Crystal & Theory & Pt-O distance (new bond in the first product) [Å] & Pt-O Mayer bond order (new bond in the first product) & Hirshfeld charge on the Pt in the first product [e] & H-F distance (new bond in the second product) [Å] & H-F Mayer bond order (new bond in the second product) \\
\hline
protonolysis channel of the gas-phase PtF$_6$ + CH$_3$C(O)OH reaction leading to Pt(CH$_3$C(O)O)F$_5$ + HF & ωB97X-D3(BJ) & 2.05 & 0.46 & 0.90 & 0.93 & 0.97 \\